DFT results

B1 SrS, Na atom occupying a Sr lattice site | r2SCAN+rVV10 with HSE06 band edges (remark: further charges may be stable) | PL FWHM (300 K, electron capture, initial charge 0): 0.39 eV
Ag2CuF4(111) surface (space group Cmmm), half a layer of Ag termination above F | r2SCAN | calculated band gap energy at the crystal face: 0.97 eV
CaAl2O4 (space group P2_1/m), Ca on the Al site, Wyckoff position 2e at (0.35, 0.25, 0.87) | r2SCAN with HSE06 band edges (remark: further charges may be stable) | (0/−) level relative to the valence band maximum: 1.61 eV | (0/−) level's depth below the conduction band minimum: 5.28 eV
K5AgO2S (space group P4/mmm), Ag vacancy | r2SCAN+rVV10 with HSE06 band edges | full width at half maximum of the emission band at 300 K for hole capture at charge -1: 0.42 eV
TaWO5(11-2) surface (space group C2/c), O termination above O, O and Ta2W2O4, from the bulk band edges | r2SCAN+U | ionization potential: 6.91 eV
CaB2C2 (space group I4/mcm), H interstitial | DD-RSH-CAM | (+/0) level relative to the valence band maximum: 0.91 eV | (+/0) level's depth below the conduction band minimum: 0.03 eV
SrBiO2Br (space group Cmcm), Tm atom occupying a Bi lattice site | r2SCAN with HSE06 band edges (remark: 4f levels left out) | (+/0) level relative to the valence band maximum: 0.48 eV | (+/0) level's depth below the conduction band minimum: 3.78 eV
U2O2Cl5(110) surface (space group Cmmm), Cl termination above UO | r2SCAN | surface energy σ: 0.07 J/m²
Cu2HfTe3 (space group C2/m), I atom occupying a Te lattice site, Wyckoff 4i, x = 0.42, y = 0, z = 0.64, growth conditions giving the defect its lowest formation energy | r2SCAN with HSE06 band edges | defect formation energy E^f for a mid-gap Fermi level: 1.07 eV
oP10-FeB4(100) surface, half a layer of B termination above B | r2SCAN | work function Φ: 4.89 eV
Bi2TeS2 (space group R3m), S vacancy, Wyckoff position 3a (0, 0, 0.83) | r2SCAN+rVV10 with HSE06 band edges (remark: further charges may be stable) | full width at half maximum of the emission band at 300 K for hole capture at charge 0: 0.34 eV
AgxCu1−xAlO2 (x = 0.233) (space group R-3m), statistically disordered mixed crystal | r2SCAN | E_mix: 11.0 meV/atom | interaction parameter Ω: 0.245 eV per shared site | mass density: 5.44 g/cc | excess volume over the linear Vegard interpolation between end members: 0.0 %
Y6NbO12 (space group R-3), Nb–Y exchange defect, charge: 0 | r2SCAN | defect formation energy E_form of a closely spaced antisite pair: 1.01 eV
Li4GeO4 (space group Cmcm), Ge on the Li site, Wyckoff site 8e at 0.16, 0, 0, growth conditions giving the lowest defect formation energy | r2SCAN with HSE06 band edges (remark: further charges may be stable) | defect formation energy of the +3 charge state for EF at the valence band edge: -5.29 eV | defect formation energy of the +2 charge state for EF at the valence band edge: -2.69 eV | defect formation energy of the +1 charge state for EF at the valence band edge: -0.38 eV | defect formation energy of the 0 charge state for EF at the valence band edge: 4.53 eV | defect formation energy of the -1 charge state for EF at the valence band edge: 9.65 eV
Sm2CoScO6 (space group P2_1/c), Sm vacancy, Δμ at the growth limit of lowest defect ΔHf | r2SCAN with HSE06 band edges | defect formation energy E^f for a mid-gap Fermi level: 2.07 eV
TiSn2O4(111) surface (space group P4_2/mbc), O termination above O (out of SnO), Sn (out of SnO) and Sn | r2SCAN | mean in-plane tensile surface stress: 0.1 N/m